Calculated properties

Compound, Space group, System, Functional, Remark, Result
Zr2As3P, Pm, -, PET-OMAD-S (machine-learned potential), -, formation energy -0.96 eV per atom
HfZrTi2Se8, "P3m1, no. 156", -, LDA, -, density of states N(E) averaged over approximately E_F ± 0.4 eV 0.320 states/eV per atom
Ge5Si7, "P3m1, no. 156", "Al-on-Ge substitution (site 5 of 5), 5% Al", PBE, "doubtful: the moment doesn't fit the electron count, so bands are partly filled on this k-mesh", total spin moment m_s of the cell 0.553 Bohr magnetons; maximum spin magnetic moment on a single atom 0.076 Bohr magnetons
ordered WS1.5Te0.5, "Pmc21, no. 26", -, vdW-DF-C09, doubtful, electron band mass 0.52 m_0